Simulation summary

HSE12s predicts that the (010) facet of Cd4SSe3 (space group #12) (3.9 Å slab) has a calculated electronic band gap of 1.8 eV.
r2SCAN+rVV10 predicts that O3SnZr (space group #148) (remark: doubtful) has an average electron effective mass of 0.96 m0.